Calculated properties

According to r²SCAN+U, NiGeO3 (R-3) has a net magnetic moment of 0.00 μB per atom.